According to harmonic transition-state theory on r2SCAN+rVV10//rev-vdW-DF2, the reaction AlH2(Cp)* → AlH2* + (Cp)* on Al/Cu-terminated θ-CuAl2(101) (remark: the same calculation in rev-vdW-DF2 missed its lab check on barriers; no saddle was found on the path) has a log10(k_1/s⁻¹), forward step, T = 200 °C of 8.0, a log10(k_1/s⁻¹), forward step, T = 300 °C of 9.0, a log10(k_1/s⁻¹), forward step, T = 400 °C of 9.7, a log10 of the backward rate constant in site⁻¹ s⁻¹ at 300 °C and unit coverages of 9.1 and a log₁₀ of the surface reaction probability per collision from the gas phase at 300 °C of 0.0.
According to HSE06 on r2SCAN geometries, an O atom (bonded to 3 Ga; 3.76 Å from the defect) at an O vacancy holding one H (charge -1; as H on metal; the missing O was bonded to 3 Ga; nearest metals Ga at 1.9 Å, Ga at 1.9 Å, Ga at 2.0 Å, Ga at 2.6 Å and Ga at 3.2 Å) in non-crystalline Ga2O3 (remark: such values missed their lab check; a learned potential made the glass; metals trap two of the electrons) has a C_Q(¹⁷O) of 4.69 MHz.
According to r2SCAN on HSE06 geometries, a S_N-Ti_Al pair in wurtzite AlN (P63mc) (charge 0, spin 1, about C3v symmetry, nucleus: Al with 4 N at 1.84 to 1.91 Å, 3.19 Å from the atom with the most spin, mean of 6 alike) (remark: the isotropic part lacks core polarization) has an isotropic ²⁷Al HFCC of 3.34 MHz and a b(²⁷Al) = (A_∥ − A_iso)/2 of 0.47 MHz.
According to r2SCAN+rVV10, the band of the bend of OH bonded to Si (mixed with the Si-O stretch of OH bonded to Si; motion of the slab's own bonds; one mode per cell) at the reacting site before the step O-H* + SiH3(NiPr2) → O-SiH3* + HNiPr2 on α-cristobalite SiO2(101) surface with 4.9 single silanol groups per nm² (slab model with a cell area of 1.6 nm²) has a band composition (share of the assigned motion) of 61 %.
At the r2SCAN level, Ag diffusion by exchange with a vacancy in Si2Ti (Cmcm) (on the Ti site, paired with a V_Ti, axes a < c < b) (remark: this method missed its lab check; an upper bound) shows a Q at fixed vacancy concentration of 4.18 eV.
At the harmonic transition-state theory on rev-vdW-DF2 level, Mo(CH2CHCH2)4* → Mo(CH2CHCH2)3* + CH2CHCH2* on NH/Mo(110) (NH precoverage = 9.1 nm⁻²) (periodic surface cell of 1.75 square nanometres) (remark: this method missed its lab check on clean surfaces' barriers; the layer has a lower arrangement that the search missed; any barrier to entering the layer is left out; may be too fast, as any rise to the separated fragments isn't counted) shows a common logarithm of the reaction probability per surface collision from the gas phase at 300 °C, layer blocking not included of 0.0.
According to optB88-vdW//rev-vdW-DF2, CCHCHCHCC(ads) → CCHCHCHC(ads) + C(ads) on Pt(111) (remark: the same calculation in rev-vdW-DF2 missed its lab check) has a transition-state energy relative to the adsorbed reactant of 1.24 eV.
At the r2SCAN level, a Ga atom (bonded to 4 O; 3.84 Å from the defect) at interstitial H (charge -1; as H on metal; nearest metals Zn at 1.6 Å, Zn at 1.8 Å, Ga at 2.9 Å, Zn at 3.2 Å and Zn at 3.3 Å) in gallium zinc oxide (amorphous, 1 Ga per 1 Zn) (remark: such values missed their lab check; a learned potential made the glass; usually not the lowest form at this charge) shows a C_Q (e²qQ/h) of ⁷¹Ga of -24.7 MHz and a quadrupolar asymmetry of 0.68.
According to HSE06 on r2SCAN geometries, an O atom (bonded to 2 In and 1 Zn; 3.92 Å from the defect) at an O vacancy with one H 3.6 Å away (charge -1; as H on metal; the missing O was bonded to 2 In and 1 Zn; the metals nearest to the vacant site are Zn at 1.4 Å, Ga at 1.5 Å, In at 2.4 Å, Zn at 2.9 Å and Zn at 3.5 Å) in amorphous phase of InGaZnO4 (3 K/ps quench) (remark: such values missed their lab check; a learned potential made the glass; metals trap two of the electrons, and in HSE06 such forms are almost never as stable as charge +1) has a C_Q(¹⁷O) of 4.87 MHz.
According to r2SCAN on HSE06 geometries, a Ga_Zr-Ga_Zr pair in baddeleyite (O2Zr) (charge -1, spin 1/2, about C1 symmetry, nucleus: O with 2 Zr at 2.02 to 2.04 Å and 1 Ga at 2.07 Å, 2.56 Å from the atom with the most spin) (remark: this charge is never the stable one; in a test radical the isotropic part was over 25% off the all-electron value) has an isotropic hyperfine parameter a for ¹⁷O of -10.3 MHz and a ¹⁷O anisotropic HFCC A_aniso (A∥ = A_iso + 2A_aniso) of -9.72 MHz.
According to HSE06, an Al_Si-C_Si pair in 4H-CSi (4H polytype, charge 0, spin 1/2, on the quasi-cubic site of Si and the quasi-cubic site of Si, about C1 symmetry, nucleus: Al with 4 C at 1.95 to 2.16 Å, part of the defect, 2.16 Å from the atom with the most spin) (remark: the isotropic part lacks core polarization) has an isotropic ²⁷Al HFCC of -46.8 MHz and a b(²⁷Al) = (A_∥ − A_iso)/2 of 12.1 MHz.
According to PBEsol on r2SCAN geometries, an extra V atom in amorphous Ru50Zr50 (relaxed from the largest voids, mean over sites) (remark: not checked against measurements; a learned potential made the glass) has a dissolution energy relative to bulk V of 0.19 eV.
At the collision-limit rate theory on PW6B95-D3(BJ)//ωB97X-D3(BJ) level, the gas-phase protolysis Ni(tmeda)Cl2 + CH3CH(CH3)OH → Ni(CH3CH(CH3)O)(tmeda)Cl + HCl (tmeda: tetramethylethylenediamine) (remark: the same calculation in ωB97M-V missed its lab check on rates; no saddle was found, and the real rate may be far lower) shows a common logarithm of an upper bound on the second-order rate coefficient in cm³ molecule⁻¹ s⁻¹ at 100 °C in the infinite-pressure limit of -24.8, a common logarithm of an upper bound on the second-order rate coefficient in cm³ molecule⁻¹ s⁻¹ at 200 °C in the infinite-pressure limit of -22.0, a common logarithm of an upper bound on the second-order rate coefficient in cm³ molecule⁻¹ s⁻¹ at 300 °C in the infinite-pressure limit of -20.2 and a common logarithm of an upper bound on the second-order rate coefficient in cm³ molecule⁻¹ s⁻¹ at 400 °C in the infinite-pressure limit of -18.9.
According to LAK on r2SCAN geometries, C-doped GaSb (F-43m, 6.25% of Sb sites substituted, 1.1×10²¹ cm⁻³) (without spin-orbit coupling, r2SCAN+rVV10 cell size and shape kept as before doping, periodically spaced neutral dopants) (remark: the same calculation in HSE06 missed its lab check) has a computed change in the gap between the host-like VBM and CBM on doping of -0.487 eV.
At the PBEsol on rescaled r2SCAN geometries level, cleavage along the (100) plane of PdSi (Pnma) (MnP-type structure, axes b < a < c, a corrugated cut whose sides interlock by 0.03 Å, with Pd outermost on both sides, reconstructed in a cell of 6.13 × 6.91 Å) (remark: not checked against measurements) shows a Griffith work of fracture after relaxation (both fracture surfaces together, lowest-energy structure identified by r2SCAN) of 3.39 J m⁻².
According to ωB97M-V//ωB97X-D3(BJ), an intermediate in the gas-phase ligand metathesis Al(C2H5)2F + Zn(C2H5)2 → Al(C2H5)3 + Zn(C2H5)F (singlet, not on the pathway, new bonds present alongside those to be cleaved) (remark: not checked against measurements) has a H(298 K) − ΣH(free reactants, 298 K) of -67.0 kJ/mol.